Calculated properties

formula	space group	case	experiment	method	result
monoclinic silica	C2/c	-	SiO2 (crystalline silica): density 2.66 g/cm³	GGA-PBEsol	unit-cell parameter a 8.933 Å; b 4.962 Å; c 8.864 Å; ρ 2.192 g cm⁻³; mean nearest-neighbour (NN) spacing 1.615 Å; conventional unit cell angle β 112.1 deg
monoclinic Ca2VTaO6	P2_1/m	-	-	PBE+U	unit-cell parameter a 5.478 Å; b 7.797 Å; c 5.661 Å; conventional unit cell angle β 90.20 deg
LaAgBiSb	P4/nmm	-	-	GGA-PBE	unit-cell parameter a 4.530 Å; c 10.88 Å; ρ 8.588 g cm⁻³; mean nearest-neighbour (NN) spacing 3.091 Å
trigonal TaMoSe2Te2	P3m1	biaxially strained by +2.4% in the (0001) plane	-	rev-vdW-DF2	unit-cell parameter a 3.573 Å; c 13.36 Å; ρ 7.756 g cm⁻³; mean nearest-neighbour (NN) spacing 2.660 Å; shortest bond length from Mo to its first coordination sphere 2.591 Å; longest Mo–X distance (X = first-shell neighbor) 2.751 Å
monoclinic Ru5GeSi2	P2/m	biaxially strained by -3% in the (100) plane	-	GGA-PBE	unit-cell parameter a 5.577 Å; b 3.949 Å; c 9.629 Å; ρ 9.929 g cm⁻³; mean nearest-neighbour (NN) spacing 2.399 Å; shortest bond length from Ru to its first coordination sphere 2.320 Å
trigonal Hg2ZnS2Se	P3m1	-1% axial strain in the [1-100] direction	-	GGA-PBE	unit-cell parameter a 4.125 Å; c 10.36 Å; ρ 6.580 g cm⁻³; mean nearest-neighbour (NN) spacing 2.509 Å; shortest bond length from S to its first coordination sphere 2.463 Å; longest S–X distance (X = first-shell neighbor) 2.583 Å
tetragonal CdTeMoO6	P-42_1m	biaxially strained by +2% in the (001) plane	unstrained CdTeMoO6 (tetragonal, P-421m): a = 5.284 Å, density 5.59 g/cm³ (directly measured density)	PBE+D3(BJ)	unit-cell parameter a 5.404 Å; c 8.954 Å; ρ 5.486 g cm⁻³; mean nearest-neighbour (NN) spacing 1.878 Å; shortest bond length from Mo to its first coordination sphere 1.723 Å; longest Mo–X distance (X = first-shell neighbor) 1.879 Å
monoclinic ordered Cd2MnSe1.5Te1.5	Pm	biaxially strained by -1.2% in the (001) plane	-	GGA-PBE	unit-cell parameter a 7.651 Å; b 4.431 Å; c 10.99 Å; ρ 5.254 g cm⁻³; mean nearest-neighbour (NN) spacing 2.666 Å; shortest bond length from Te to its first coordination sphere 2.714 Å
rhombohedral Mn2PBr	R3m	under 3 GPa	-	rev-vdW-DF2	unit-cell parameter a 3.411 Å; c 21.34 Å; ρ 5.114 g cm⁻³; mean nearest-neighbour (NN) spacing 2.357 Å; shortest bond length from P to its first coordination sphere 2.186 Å; longest P–X distance (X = first-shell neighbor) 2.186 Å
NiO	-	sheet	-	GGA-PBEsol	unit-cell parameter a 3.773 Å; mean nearest-neighbour (NN) spacing 1.887 Å; thickness t measured between outermost atomic centres 0.040 Å; shortest bond length from O to its first coordination sphere 1.887 Å; longest O–X distance (X = first-shell neighbor) 1.887 Å
rock-salt aluminum nitride	-	biaxially strained by -0.8% in the (111) plane	unstrained AlN (2H, P63mc): density 3.26 g/cm³; unstrained AlN (rock-salt (B1), Fm-3m): a = 4.045 Å (X-ray powder diffraction)	r²SCAN	unit-cell parameter a 4.014 Å; ρ 4.210 g cm⁻³; mean nearest-neighbour (NN) spacing 2.007 Å; shortest bond length from Al to its first coordination sphere 2.007 Å; longest Al–X distance (X = first-shell neighbor) 2.007 Å; strain perpendicular to the (111) plane 0.116 %
tetragonal EuCr4Tl8	I4/mmm	-	-	PBE+U	unit-cell parameter a 10.45 Å; c 5.927 Å
monoclinic ordered CdS0.5Se0.25Te0.25	Pm	under 2 GPa	-	GGA-PBEsol	unit-cell parameter a 6.936 Å; b 4.236 Å; c 7.320 Å; ρ 5.562 g cm⁻³; mean nearest-neighbour (NN) spacing 2.546 Å; shortest bond length from Te to its first coordination sphere 2.722 Å
Mg2SnGeO4	Cm	-	-	rev-vdW-DF2	unit-cell parameter a 4.560 Å; b 4.384 Å; c 10.18 Å; ρ 4.965 g cm⁻³; mean nearest-neighbour (NN) spacing 2.006 Å; conventional unit cell angle β 92.74 deg
monoclinic ordered RuGe0.5Si0.5	P2_1	-	-	GGA-PBEsol	unit-cell parameter a 4.755 Å; b 4.763 Å; c 4.770 Å; ρ 9.312 g cm⁻³; mean nearest-neighbour (NN) spacing 2.411 Å; conventional unit cell angle β 90.95 deg
AlB3As4	Imm2	at 4.5 GPa	-	r2SCAN+D3(BJ)	unit-cell parameter a 3.465 Å; b 24.19 Å; c 5.757 Å; ρ 4.944 g cm⁻³; mean nearest-neighbour (NN) spacing 2.060 Å; shortest bond length from As to its first coordination sphere 1.892 Å
tetragonal In3P2As	I-4m2	-	-	GGA-PBEsol	unit-cell parameter a 4.210 Å; c 17.81 Å; ρ 5.063 g cm⁻³; mean nearest-neighbour (NN) spacing 2.566 Å
ZrSnSe4	-	isolated sheet	-	GGA-PBEsol	unit-cell parameter a 3.708 Å; b 6.698 Å; mean nearest-neighbour (NN) spacing 2.685 Å; thickness t measured between outermost atomic centres 3.199 Å; shortest bond length from Zr to its first coordination sphere 2.674 Å; longest Zr–X distance (X = first-shell neighbor) 2.713 Å
fluorite calcium fluoride	-	-	a = 5.46 Å (fluorite, 298 K), density 3.18 g/cm³ (cubic, 293 K)	GGA-PBEsol	unit-cell parameter a 5.426 Å; ρ 3.245 g cm⁻³; mean nearest-neighbour (NN) spacing 2.350 Å; shortest bond length from F to its first coordination sphere 2.350 Å; longest F–X distance (X = first-shell neighbor) 2.350 Å
trigonal AuGaSeTe	P3m1	under 2 GPa	-	GGA-PBE	unit-cell parameter a 4.316 Å; c 6.922 Å; ρ 7.039 g cm⁻³; mean nearest-neighbour (NN) spacing 2.525 Å
orthorhombic Sm2CoO4	Cmce	-	-	PBE+U	unit-cell parameter a 5.345 Å; b 12.05 Å; c 5.724 Å
Co2Pd	P-3m1	-1.5% biaxial strain in the (0001) plane	-	DFT-LDA	unit-cell parameter a 2.525 Å; c 6.205 Å; ρ 10.87 g cm⁻³; mean nearest-neighbour (NN) spacing 2.418 Å; shortest bond length from Pd to its first coordination sphere 2.525 Å; longest Pd–X distance (X = first-shell neighbor) 2.615 Å
MgPbN2	P3m1	at 12 GPa	-	GGA-PBEsol	unit-cell parameter a 3.417 Å; c 5.506 Å; ρ 7.740 g cm⁻³; mean nearest-neighbour (NN) spacing 2.044 Å; average distance from the Pb site to its 4 nearest neighbors 2.144 Å
rhombohedral HfNbCN	R3m	biaxially strained by +1.5% in the (0001) plane	-	GGA-PBEsol	unit-cell parameter a 3.211 Å; c 15.40 Å; ρ 10.78 g cm⁻³; mean nearest-neighbour (NN) spacing 2.242 Å; shortest bond length from C to its first coordination sphere 2.222 Å; longest C–X distance (X = first-shell neighbor) 2.255 Å
InNbO4	P-4m2	-	-	GGA-PBEsol	unit-cell parameter a 3.504 Å; c 5.449 Å; ρ 6.742 g cm⁻³; mean nearest-neighbour (NN) spacing 2.019 Å; shortest bond length from Nb to its first coordination sphere 1.951 Å; longest Nb–X distance (X = first-shell neighbor) 1.951 Å
Mo4Ag	Fmmm	-1.5% uniaxial strain along [010]	-	GGA-PBE	unit-cell parameter a 3.193 Å; b 4.358 Å; c 23.10 Å; ρ 10.16 g cm⁻³; mean nearest-neighbour (NN) spacing 2.701 Å; shortest bond length from Mo to its first coordination sphere 2.701 Å
monoclinic rubidium molybdate	-	+2% axial strain in the [100] direction	unstrained Rb2MoO4 (C2/m): density 3.85 g/cm³	GGA-PBE	unit-cell parameter a 13.26 Å; b 6.346 Å; c 7.998 Å; ρ 3.647 g cm⁻³; mean nearest-neighbour (NN) spacing 2.097 Å; shortest bond length from O to its first coordination sphere 1.783 Å
RuCo2NiSi8	C2/m	-0.5% biaxial strain in the (010) plane	-	GGA-PBE	unit-cell parameter a 12.79 Å; b 3.844 Å; c 6.650 Å; ρ 5.176 g cm⁻³; mean nearest-neighbour (NN) spacing 2.321 Å; shortest bond length from Ru to its first coordination sphere 2.417 Å
orthorhombic ordered Na0.5Li0.5BF4	Amm2	-	-	GGA-PBEsol	unit-cell parameter a 6.590 Å; b 6.518 Å; c 6.344 Å; ρ 2.481 g cm⁻³; mean nearest-neighbour (NN) spacing 1.533 Å; shortest bond length from B to its first coordination sphere 1.401 Å
PbGe5C2	P3m1	at 1.5 GPa	-	rev-vdW-DF2	unit-cell parameter a 3.511 Å; c 27.76 Å; ρ 6.660 g cm⁻³; mean nearest-neighbour (NN) spacing 2.195 Å; shortest bond length from C to its first coordination sphere 1.971 Å; longest C–X distance (X = first-shell neighbor) 2.218 Å
monoclinic Ni3Ag3Sn2	Pm	biaxially strained by +2% in the (001) plane	-	GGA-PBEsol	unit-cell parameter a 5.488 Å; b 4.340 Å; c 5.346 Å; ρ 9.800 g cm⁻³; mean nearest-neighbour (NN) spacing 2.609 Å; shortest bond length from Ag to its first coordination sphere 2.588 Å
HfTaNb4N6	P3m1	-	-	GGA-PBE	unit-cell parameter a 3.142 Å; c 15.34 Å; ρ 10.32 g cm⁻³; mean nearest-neighbour (NN) spacing 2.210 Å